[r²SCAN] amorphous In-Ga-Zn oxide (In:Ga:Zn = 2:1:2), H atom (of a hydroxyl; nearest O at 0.970 and 2.46 Å; its O has Zn at 2.07 Å (which has 4 O), In at 2.27 Å (6 O), In at 2.37 Å (6 O)) at interstitial H (charge +1; as a hydroxyl; nearest metals Zn at 2.4 Å, In at 2.7 Å, In at 2.7 Å, In at 2.8 Å and Zn at 2.9 Å) (remark: such values missed their lab check, which had only other elements; a learned potential made the glass): NQCC C_Q for ²H = 0.293 MHz, quadrupolar asymmetry = 0.02
[r2SCAN+rVV10] isolated Ru adatom at the A-type step (square microfacet) of Ru(0001), with every third edge site occupied by W (remark: this method missed its lab check on barriers; the slab's magnetism may be an artefact; the added element's arrangement is assumed): hopping activation energy on the upper side of the step, on the terrace = 0.514 eV, E_d for hopping along the lower side of the step edge = 1.140 eV, interlayer hopping barrier E_a, upper step edge → lower terrace = 0.940 eV, additional step-edge barrier for hopping down, taken as descent saddle energy minus terrace saddle energy = 0.225 eV, step-descent barrier by exchange, from the upper step edge = 0.572 eV, ESB for descent by exchange (descent transition state relative to terrace transition state) = -0.143 eV
[r2SCAN+rVV10] one Ir atom on free-standing monolayer 1T-PtSe2 with two Se vacancies, one in each face and as close as they can be (remark: not checked against measurements; leaving the opening costs more; a lower state that displaces an atom of the sheet isn't counted): energy barrier for passing through the monolayer from its lowest-energy site = 1.27 eV
[transition-state theory on PBEsol with r2SCAN+rVV10's prefactor] single Ni atom adsorbed on Mo(110) at a biaxial strain of −3% (remark: not checked against measurements): hop frequency per pathway in the easiest direction at 25 °C = 61000 s⁻¹, hop frequency per pathway in the easiest direction at 100 °C = 1.9e+06 s⁻¹, hop frequency per pathway in the easiest direction at 250 °C = 9.8e+07 s⁻¹, hop frequency per pathway in the easiest direction at 400 °C = 8.6e+08 s⁻¹
[LAK on r2SCAN geometries] amorphous ternary oxide containing indium and zinc in a mole ratio of 2 to 1, O atom (bonded to 2 In and 2 Zn; 3.02 Å from the defect) at an O vacancy (charge +2; the missing O was bonded to 3 In; nearest metals In at 2.0 Å, In at 2.3 Å, Zn at 3.3 Å, In at 3.3 Å and In at 3.6 Å) (remark: such values missed their lab check; a learned potential made the glass; the structure isn't a minimum in HSE06; includes a lasting rearrangement of the glass): ¹⁷O quadrupole coupling C_Q (eQV_zz/h) = -2.09 MHz
[HSE06 at r2SCAN's lattice] 4H-SiC (P63mc), P on Si's site next to a vacancy of C, 4H polytype, charge +2, C3v symmetry, local vibrational mode: the only one, mostly of atoms other than the defect's P, in a phonon gap (remark: its lab check passed, but had no case like this): wave number within the harmonic approximation = 721 1/cm
[HSE06 on r2SCAN+rVV10 geometries] antipolar o-HfO2 (Pbca) with 6.25% La cation substitution compensated by 1.56% vacancies on the O sublattice, lattice-matched to the polar phase's (111) plane under +3% biaxial strain, own minimum-energy orientation, cation disorder from a single Hf30La2O63 SQS (remark: not checked against measurements): energy difference from the polar Pca2_1 film, E − E_film(Pca2_1) = -9.1 meV per formula unit
[RPBE//r2SCAN+rVV10] adsorbate-free InN(10-10), reaction SiH4(g) → SiH3* + H* (dissociative adsorption; SiH3 goes to the In atom and H to the N atom) at two top atoms that face each other across a trough (bare In and bare N), surface supercell of 1.61 nm² (remark: not checked against measurements): adsorption energy prior to reaction, negative for binding = 0.07 eV, E_rxn at the most stable site found (product vs. separated reactants) = -1.18 eV
[HSE06 on r2SCAN geometries] amorphous In-Zn oxide (In:Zn = 1:2), Zn atom (bonded to 4 O at 1.91 to 2.03 Å), defect-free, quenched sample 3 (remark: such values missed their lab check; a learned potential made the glass): ⁶⁷Zn quadrupolar coupling constant C_Q = 20.3 MHz
[r2SCAN+rVV10] amorphous ZrSiO4, reaction Si-O + H2 → Si-H + H-O of one molecule with one Si-O bond, at one 1.61 Å bond picked for a low transition state, with the attacked Si bonded to 4 O, and the leaving O to 1 Si and 1 Zr at an angle of 126° to the bond, at the transition state (remark: a learned potential made the glass; other bonds change too; the attacked bond doesn't fully break): Si(attacked)–O(leaving) distance = 1.72 angstrom, distance between the attacked Si and the attacking H of the molecule = 2.16 angstrom, r(attacking H···transferred H) = 1.77 angstrom, r(leaving O···transferred H) = 0.98 angstrom
[HSE06 on r2SCAN geometries] amorphous Ga-Zn oxide (Ga:Zn = 1:2), O atom (bonded to 1 Ga and 3 Zn; 3.18 Å from the defect) at an O vacancy (charge 0; the missing O was bonded to 1 Ga and 3 Zn; nearest metals Zn at 1.6 Å, Zn at 1.7 Å, Ga at 1.8 Å, Zn at 2.3 Å and Zn at 3.5 Å) (remark: such values missed their lab check; a learned potential made the glass): ¹⁷O quadrupole coupling C_Q (eQV_zz/h) = -3.50 MHz
[r²SCAN] a C dangling bond (backed by three Si) with P in place of the C near the interface of Al2O3 on 4H-SiC(0001), 1.1 Å into the 4H-SiC from interface 2, the C face, (000-1), of 4H-SiC against Al2O3 (remark: one site in one model; shallow levels aren't counted): stable charge state across the 4H-SiC band gap = 0.00 e
[r2SCAN ΔSCF on r2SCAN+rVV10 geometries] hydroxylated anatase TiO2(001) at a terminal OH coverage of 4.7 nm⁻², N atom (bonded to N and C) of intact adsorbed benzotriazole, θ = 0.78 nm⁻² (remark: its lab check passed, but had no case like this; the real surface's full reconstruction is left out): N 1s core-level binding energy (CLBE, from the surface's pre-adsorption vacuum level, aligned to one measured peak) = 405.30 eV
[rev-vdW-DF2] CH2CHCH2 adsorbed on Ni-terminated δ-Ni2Si(100) (axes b < a < c) precovered with 5.7 SiCl per nm², 1.05 nm² cell (remark: the layer rearranges into a higher form than its reference, and a lower one may exist): nearest-neighbour C_ads–Ni_surf distance = 2.05 angstrom, largest C-H bond length inside the adsorbate = 1.10 angstrom, length of the longest C-C bond within the adsorbed species = 1.45 angstrom
[rev-vdW-DF2] mixed adlayer of H2S, SH and H on sphalerite-structure ZnS(110), formed by adsorbing one molecule per top-layer Zn and dissociating a third of the molecules, band of the Zn-S stretch of SH bonded to Zn (one mode per cell) at the reacting site before the step S-H* + MoO2Cl2 → S-MoO2Cl* + HCl, simulation cell of 1.2 nm² (remark: less sure, as it couples to atoms that were held): wave number (harmonic) = 298 1/cm
[rev-vdW-DF2] Al(acac)(CH3)* on Al-terminated NiAl(100), acac: acetylacetonate: total net Bader charge summed over the adsorbate atoms = -2.37 e, work-function difference between the surface with and without the adsorbate, one adsorbate per 1.0 nm² = -0.28 eV, ω_max of the adsorbate (harmonic) = 3030 1/cm
[r2SCAN-D4/SMD//B3LYP-D4 with 12 explicit outer waters] reaction [Cr(C6H5O2)(H2O)4]²⁺ ⇌ [Cr(C6H4O2)(H2O)4]⁺ + H⁺ in aqueous solution, ligand, in any protonation state: catecholate (remark: the same calculation in ωB97M-V/SMD missed its lab check; the method's mean absolute error on like measurements is 2.6 log units): negative base-10 logarithm of the acid dissociation constant at 25 °C = -1.6
[r2SCAN on HSE06 geometries] HfZrO4 (HZO) (Pc), W atom occupying a Hf lattice site neighboring a vacant O site (WHf–VO), polar orthorhombic phase, Hf and Zr in alternate (001) planes, charge +3, spin 1/2, on the O site with 2 Hf and 2 Zr at a mean 2.19 Å, about C1 symmetry, nucleus: O with 1 W at 2.07 Å, 1 Hf at 2.23 Å and 2 Zr at 2.26 to 2.52 Å, 2.07 Å from the atom with the most spin: ¹⁷O nuclear quadrupole coupling e²Qq/h = 1.29 MHz, N↑ − N↓ in the atom's Voronoi cell = 0.061 electrons
[r2SCAN+rVV10//rev-vdW-DF2] reaction Pt(MeCp)(CH3)3(g) + CH3CH(CH3)OH(g) → Pt(s) + cyclo[C(CH2)CHCHCHCH](g) + CH3C(CH3)O(g) + 3 CH4(g) (remark: this method missed its lab check, putting depositions too far uphill): reaction energy (electronic) = -1.10 eV, free energy change of the reaction at 200 °C, 1 bar of each gas = -3.26 eV, free energy change of the reaction at 300 °C, 1 bar of each gas = -3.65 eV, free energy change of the reaction at 400 °C, 1 bar of each gas = -4.04 eV
[HSE06 on r2SCAN geometries] amorphous In-Ga-Zn oxide (In:Ga:Zn = 1:3:2), Ga atom (with a share of the trapped electrons; neighbours O at 1.88, 1.88 and 1.90 Å; nearest metal Zn at 2.49 Å; 1.61 Å from the defect) at an O vacancy with one H 3.6 Å away (charge -1; as H on metal; the missing O was bonded to 1 Ga and 3 Zn; the metals nearest to the vacant site are Zn at 1.2 Å, Ga at 1.6 Å, Zn at 2.4 Å, Ga at 3.0 Å and Ga at 3.5 Å) (remark: such values missed their lab check; a learned potential made the glass; metals trap two of the electrons, and in HSE06 such forms are almost never as stable as charge +1; the sign means little, as η is near 1): ⁷¹Ga QCC (C_Q) = 17.9 MHz, quadrupolar asymmetry = 0.87
[transition-state theory on rev-vdW-DF2//r2SCAN+rVV10] dimer-reconstructed Si(100)-(2×1) surface with each dimer atom capped by one F, etch step (*Si)GeF3 → *SiF + GeF2(g) (GeF2 leaving; once the site has reacted with 2 F2; Ge in place of the reacting Si atom), cell area 1.18 nm² (remark: r2SCAN+rVV10 missed its lab check on barriers): base-10 logarithm of the rate constant over the barrier, in s⁻¹, at 25 °C = -2.5, base-10 logarithm of the rate constant over the barrier, in s⁻¹, at 250 °C = 4.2, base-10 logarithm of the rate constant over the barrier, in s⁻¹, at 600 °C = 7.8
[r2SCAN+rVV10] cristobalite-like germanium diselenide (I-42d), Cu atom occupying a Ge lattice site (CuGe) (remark: this charge state isn't settled): Bader charge on Cu for defect charge state q = 0 = 0.50 e, Bader charge on Cu for defect charge state q = -1 = 0.52 e
[r2SCAN+rVV10] fluorinated MgO(111) with 13.1 bridging F per nm² and 2.2 adsorbed HF per nm², reaction HF(g) → HF(surface, split or whole), cell area 0.92 nm² (remark: not checked against measurements): mean energy of reaction for building up this coverage from zero = -0.30 eV, interval-averaged reaction energy (coverage from 1.1/nm² to the current coverage) = -0.44 eV
[TASK] near-interfacial V_Ge center in an Al2O3-on-Ge(001) stack, in Ge, 7.6 Å from interface 1 (upper Ge(001) face in contact with Al2O3), site coordinated by 4 Ge (remark: one site in one model; not converged with the cell's size; the same calculation in HSE06 missed its lab check): effective correlation energy U_eff at charge state -1 = 0.19 eV